Mg1 N1 Sc2 (space group R-3m) / r²SCAN / E_form -1.08 eV per atom
Ni3 Y1 (space group R-3m) / r²SCAN / magnetic moment 0.17 μB/atom [lab value: saturation moment per atom = 0.04 μB]
Sb(BF4)F4 (space group Cmcm) / a fit to the RPA's screening (on r²SCAN's bands) / screening wave vector 1.45 Å⁻¹
BaCu2SnS4 (space group P3121), (0001) surface / r²SCAN+rVV10 / ionization energy 3.47 eV
ilmenite-type ZnSnO3 (space group R-3), (0001) surface / r²SCAN+rVV10 / E_vac − E_VBM (semilocal DFT) 7.05 eV / electron affinity χ from a semilocal functional 4.87 eV
Sr2RhCu2 (space group Immm) / r²SCAN / E_form -0.14 eV per atom
MgIn7Si4F24 (space group P-43m) / PBE0 / theoretical band gap Eg 2.57 eV
Ge1 Si3 Ti2 (space group Pmmn) / r²SCAN / V/N 14.7 Å³/atom